{"formula": "(101) face of α-cristobalite SiO2 carrying 4.9 NH2 per nm²", "case": "etch step (*O)3Si(NH2) + HF(g) + HF(g) → (*O)2SiF(NH2) + *OH + HF(g) (HF breaking the Si-O back bond, with a second HF as the proton's relay), 1.63 nm² surface cell", "xc": "transition-state theory on HSE06-D3(BJ)//r2SCAN+rVV10 with a ωB97M-V cluster correction", "remark": "r2SCAN+rVV10 missed its lab check on barriers; a higher saddle may lie on the way; the products lie above the transition state; the surface is metastable, as it has a lower form", "log base 10 of the per-second reaction rate constant of the adsorbed species at 25 °C": -14.1, "log base 10 of the per-second reaction rate constant of the adsorbed species at 250 °C": -2.8, "log base 10 of the per-second reaction rate constant of the adsorbed species at 600 °C": 3.2}
{"formula": "SH/H-terminated Ge(100)-(2×1), one SH and one H per dimer, with the SH groups all on one side of the row", "case": "etch step (*Ge)2(*GeH)Ge(SH) + HF(g) + H2O(g) → (*Ge)2(*GeH)GeF + H2O(g) + H2S(g) (HF replacing SH, with H2O as the proton's relay), site atom Ge initially bonded to S (2.26 Å) and three Ge (2.45, 2.46, 2.50 Å), 1.28 nm² supercell", "xc": "transition-state theory on r2SCAN+rVV10", "remark": "this method missed its lab check on barriers; the products lie above the transition state", "log10 of the kinetic constant in s⁻¹ for the adsorbed molecule passing over the barrier at 25 °C": -5.0, "log10 of the kinetic constant in s⁻¹ for the adsorbed molecule passing over the barrier at 250 °C": 2.1, "log10 of the kinetic constant in s⁻¹ for the adsorbed molecule passing over the barrier at 600 °C": 5.9}
{"formula": "β-Si3N4(0001) with 6.0 NH2 and 6.0 NH per nm²", "case": "reaction N-SiH(NH2)2* + NH3 → N-Si(NH2)3* + H2 (co-reactant's ligand exchange; following N-H* + SiH2Cl2 → N-SiH2Cl* + HCl and then N-SiH2Cl* + NH3 → N-SiH2(NH2)* + HCl and then N-SiH2(NH2)* + NH3 → N-SiH(NH2)2* + H2; the grafted Si is bonded to one NH of the surface), 1.50 nm² cell", "xc": "transition-state theory on HSE06-D3(BJ)//r2SCAN+rVV10 with a CCSD(T) cluster correction", "remark": "r2SCAN+rVV10 missed its lab check on barriers; a higher saddle may lie on the way", "base-10 log of the elementary-step rate constant, in s⁻¹, from the adsorbed initial state at 300 °C": -4.1, "base-10 log of the elementary-step rate constant, in s⁻¹, from the adsorbed initial state at 400 °C": -1.8}